Simulation summary

Formula  Space group  System  Functional  Result
V$_{4}$Ni  C2/m, #12  -  r²SCAN+rVV10  N(E) within ~0.2 eV of E$_{F}$ 1.031 states/eV per atom
Hf$_{2}$AuC  R3m, #160  lattice fixed to that of Nb$_{2}$AuC  r²SCAN+SOC  N(E) within ~0.2 eV of E$_{F}$ 0.794 states/eV per atom; mean carrier speed at the Fermi energy 3.048 10⁵ m/s